Calculated properties

crystal	space group	case	functional	remark	result	measured
La3Ge2N3O4	I-4m2	-	LAK	-	hole mass (harmonic mean over directions) 1.139 m_e	-
ordered Al0.75In0.25N	I4/mmm	+2.4% uniaxial strain along [001], other dimensions held	r2SCAN	doubtful	hole mass (harmonic mean over directions) 0.466 m_e	-
Lu2Si2O7	Fd-3m	+1% uniaxial strain along [110]	r2SCAN	doubtful	hole mass (harmonic mean over directions) 1.343 m_e	-
Mg2ZnO3	C2/m	-1.5% biaxial strain in the (001) plane	PBE	-	hole mass (harmonic mean over directions) 2.056 m_e; energy relative to the unstrained cell 5.053 meV/atom; mean in-plane stress, positive in tension -5.339 GPa	-
Cd2SnGeO6	R3	-	r2SCAN	-	hole mass (harmonic mean over directions) 2.035 m_e	-
sphalerite (ZnS)	-	-1.6% uniaxial strain along [001]	PBE	-	hole mass (harmonic mean over directions) 0.362 m_e; energy relative to the unstrained cell 0.924 meV/atom; uniaxial stress, positive in tension -0.866 GPa	unstrained ZnS (zincblende, F-43m): hole mass = 0.59 m_e (300 K)
MgCd3SSe3	R3m	+3.6% shear strain between [1-100] and [11-20]	optB88-vdW	-	hole mass (harmonic mean over directions) 0.284 m_e	-
BaPtF6	R-3	-	PBEsol	doubtful	hole mass (harmonic mean over directions) 4.268 m_e	-
ScCu2GaO4	P-3m1	-	LDA	-	hole mass (harmonic mean over directions) 1.287 m_e	-
Cd2ZnTe3	Cmc2_1	-	PBE	-	hole mass (harmonic mean over directions) 0.177 m_e	-
ordered Hf0.5Ti0.5O2	C2/m	-	PBEsol	doubtful	hole mass (harmonic mean over directions) 1.786 m_e	-
W3MoS2Se6	Pm	-	PBE+D3(BJ)	-	hole mass (harmonic mean over directions) 0.825 m_e	-
ordered Zr0.25Ti0.75O2	Cm	-3% biaxial strain in the (100) plane	PBE	doubtful	hole mass (harmonic mean over directions) 3.928 m_e	-
MgGeN2	R-3m	-	AM05	doubtful: the gap is so narrow that the bands may be inverted	hole mass (harmonic mean over directions) 0.998 m_e	-
rock-salt CsCl	-	-	PBE	doubtful	hole mass (harmonic mean over directions) 1.874 m_e	-
HfSn3O8	C2/m	+2.4% biaxial strain in the (001) plane, other dimensions held	PBEsol	-	hole mass (harmonic mean over directions) 1.616 m_e; energy relative to the unstrained cell 18.87 meV/atom; mean in-plane stress, positive in tension 10.15 GPa	-